Computed values

crystal; symmetry; case; method; remark; result
Na2Ta3Ru8In2Sn5; P4/mmm; -; r2SCAN+rVV10; -; theoretical band gap 0.0 eV
Ba3 Br4 Na1 P1 S3; P63; -; HSE06 hybrid DFT; -; "theoretical minimum direct band gap 3.45 eV; theoretical band gap in the presence of spin-orbit coupling 3.23 eV"
Bi1 Pt2 Sm5; I4/mcm; -; r2SCAN meta-GGA; 4f moments left out; magnetic moment 0.0 μ_B/atom
Br2 I3 Na1 Sn2; Cmcm; -; HSE06 hybrid DFT; -; theoretical band gap 1.9 eV
BaAu2O2; I41/amd; (001) surface; r2SCAN meta-GGA; -; surface energy γ 0.7 J/m^2
Cd1 Hg2 S3; Cc; -; G0W0 with spin-orbit coupling; -; theoretical band gap 0.8 eV
Ge1 Sr4 Te2; Cc; -; r2SCAN+rVV10; -; magnetic moment 0.0 μ_B/atom
As1 O4 Sb1; P21/m; (001) face; r2SCAN+D4; -; ionization potential (IP) 6.7 eV
Ga10 Ge9 N26 Zn6; P3; -; HSE06 hybrid DFT; -; theoretical band gap 3.1 eV
Gd3 N1 O5 Si1; Cmc21; (131) face; r2SCAN meta-GGA; may be polar; surface energy γ 1.4 J/m^2
C7 Na2 Ta6; R-3m; -; r2SCAN meta-GGA; -; magnetic moment 0.0 μ_B/atom
Al3 Co5 Ge2; R-3m; -; r2SCAN meta-GGA; -; "ρ_calc 7.49 g/cm3; E_hull (compound itself excluded from the hull) 50 meV atom⁻¹; atomization energy per atom 4.53 eV per atom; total density of states (TDOS) at E_F 0.29 per eV per atom"
Cd2 Cr3 Ir1 S8; P4332; (100) face; RPBE; -; ΔE_CO* (RPBE) -1.75 eV
Pr1 Pt2; Fd-3m; -; r2SCAN meta-GGA; -; "modulus of rigidity 71 GPa; tensile modulus 187 GPa"
Al1 Gd1 Ni4; Cmmm; (041) face; r2SCAN meta-GGA; -; work function Φ 3.9 eV
Li2LaGaO4; I-42m; -; r2SCAN0; -; magnetic moment 0.0 μ_B/atom
In3 Nb4 O8; P-6m2; -; r2SCAN+rVV10; -; E_form -2.2 eV per atom
orthorhombic lanthanum gallate; Pnma; (010) face; r2SCAN meta-GGA; -; r2SCAN-calculated energy of nondissociative adsorption of H2 -0.12 eV
Ag1 Au1 O2 Pb1; C2/c; -; r2SCAN meta-GGA; -; "ionisation energy of a hydrogen-like donor 42.0 meV; effective Bohr radius of a hydrogenic donor 13.2 Å; static relative permittivity ε_r screening a point charge 13.1"
Li1 Pt1; R-3m; -; r2SCAN meta-GGA; -; magnetic moment 0.0 μ_B/atom
Al1 Nb1 O3; P-62m; -; HSE06 hybrid DFT; -; "theoretical minimum direct band gap 2.07 eV; theoretical band gap in the presence of spin-orbit coupling 1.97 eV"
As16 Ba7 Cu1 Fe8 O44; Pm; -; HSE06 hybrid DFT; -; theoretical band gap 2.8 eV
Co2 P2 Sm1; I4/mmm; (001) face; RPBE; -; ΔE_ads of undissociated N2 at the RPBE level -0.57 eV
Hf4AgHg; P4/mmm; -; r2SCAN+rVV10; -; bulk modulus B_0 126 GPa
Ag1 In1 S4 Zn2; I-4; -; HSE06 hybrid DFT; -; mean atomic volume 22 A^3/atom
Ba7 Hg1 Te7; P4/nmm; -; r2SCAN meta-GGA; -; E_form -2.0 eV per atom
Cu1 K1 O5 Te1; P21/m; -; r2SCAN+rVV10; -; "modulus of rigidity 25 GPa; tensile modulus 64 GPa"
As4 Ga4 Te1 Zn1; I-4; -; r2SCAN meta-GGA; -; mean atomic volume 24 A^3/atom
Sn1 Te27 Zn26; Cm; (310) face; r2SCAN+rVV10; -; surface energy γ 0.4 J/m^2
K1 N2 V1; C2/c; -; r2SCAN meta-GGA; -; "modulus of rigidity 17 GPa; tensile modulus 44 GPa"
H2 S1 Si1; Amm2; (010) face; r2SCAN+rVV10; -; ionization potential (IP) 6.2 eV
Sb1 Sc1 Se3; Fdd2; -; r2SCAN+rVV10; -; E_form -1.1 eV per atom